{"formula": "Al hopping along Si⁰-Si³⁺-O at a Si(110)/SiO2 interface, model C (entry 9: Si-Si 2.34 Å, Si-O-Si 134°) with charge +1", "xc": "PET-MAD (a learned potential)", "final-state energy relative to the initial state of the hop [eV]": -0.520, "migration barrier [eV]": 0.746}
{"formula": "Ga jump along O-Sc-O, with Sc replacing Si⁴⁺, at the model C Si(110)/SiO2 interface (around site 1, ∠Si-O-Si = 123° and 144°)", "xc": "PET-MAD (a learned potential)", "final-state energy relative to the initial state of the hop [eV]": 0.223, "migration barrier [eV]": 0.358}
{"formula": "sodium diffusion via Si⁰–Si²⁺–O at the +3.0% strained Si(001)/SiO2 interface (model A, entry 11, d(Si–Si) = 2.33 Å, ∠Si–O–Si = 138°)", "xc": "r2SCAN (VASP, relaxed, arrangements: 3, test path: True)", "final-state energy relative to the initial state of the hop [eV]": -0.480, "migration barrier [eV]": 0.3}
{"formula": "Si(110)/SiO2 interfacial C hop (model D, path CH2–Si⁴⁺–CH2 around site 29, CH2 in place of O, θ(Si–O–Si) = 158°, 144°)", "xc": "PET-MAD (a learned potential)", "final-state energy relative to the initial state of the hop [eV]": -0.178, "migration barrier [eV]": 3.09}
{"formula": "Si diffusion via the O–Si⁴⁺–O path at the +0.7%-strained SiO2/Si(001) interface (model A, hop around site 31, ∠Si–O–Si = 161° and 148°)", "xc": "HSE06 (CP2K, on relaxed structures, mesh: 1)", "final-state energy relative to the initial state of the hop [eV]": -0.819, "migration barrier [eV]": 0.968}
{"formula": "N hopping along Si¹⁺-B(for O)-Si³⁺ at a Si(001)/SiO2 interface, model B (across 31: Si-O-Si 167°) at +7.0% strain", "xc": "HSE06 (CP2K, on relaxed structures)", "final-state energy relative to the initial state of the hop [eV]": -0.767, "migration barrier [eV]": 2.64}
{"formula": "B hopping along Ge(for Si⁰)-Si³⁺-O at a Si(110)/SiO2 interface, model E (entry 1: Si-Si 2.34 Å, Si-O-Si 115°) with charge +1", "xc": "PET-MAD (a learned potential)", "final-state energy relative to the initial state of the hop [eV]": 0.294, "migration barrier [eV]": 0.757}
{"formula": "Si⁰–Si²⁺–O hop of oxygen in model A of the interface between (001) silicon and SiO2 (entry path 30, Si–Si bond length 2.39 Å, Si–O–Si bond angle 141°)", "xc": "r2SCAN (VASP, relaxed, arrangements: 3, test path: True)", "final-state energy relative to the initial state of the hop [eV]": 5.36, "migration barrier [eV]": 5.50}